DFT results

compound; space group; theory; atomic volume [Å3/atom]
AlMnSn; Cmcm; r²SCAN; 18.1
HfPd6V; Fm-3m; r²SCAN; 15.2
HfO7Ta2; P6_3/m; r²SCAN+rVV10; 12.5
InN3Zn3; P2/m; r²SCAN; 12.9
Ga3S4; P-1; r²SCAN+rVV10; 21.7
Co2NbMoS6; P3m1; r²SCAN+rVV10; 16.4
BeN2Sn2; Pmc2_1; r²SCAN+rVV10; 15.2
AlBiO3; P-1; r²SCAN; 15.0